| Formula | Symmetry | Case | Method | Remark | Result |
|---|---|---|---|---|---|
| TiSnS2Te2 | P3m1 | - | r²SCAN+D3(BJ) | - | formation energy -0.72 eV/atom |
| MgZn₂SSe₂ | Cm | using the CdZn₂SSe₂ cell parameters | r²SCAN | - | mean distance to the nearest neighbour 2.426 Å; mean distance from the Mg site to its 4 nearest neighbours 2.554 Å |
| SbScS2Te | Cm | - | r²SCAN+D3(BJ)-ATM | - | volume 26.1 Å³/atom |
| BaAgSbSe₃ | P2₁/m | - | DFT-LDA | doubtful | hole mass (harmonic mean over directions) 0.837 m_e |
| ordered AgInTe₀.₅S₁.₅ | C2 | - | MACE-MPA-0 (machine-learned potential) | - | bulk modulus 42 GPa |
| ordered Ge₀.₅Si₂.₅C | R3m | - | rev-vdW-DF2 | - | computed band gap 0.00 eV |
| RbLi₂BiBr₃Cl₃ | P1 | - | GGA-PBEsol | - | volume 31.4 Å³/atom |
| Cd4MgZnSe5Te | Cm | -1% biaxial strain in the (001) plane | HSE | without LO-TO splitting | highest zone-center phonon 298 cm-1 |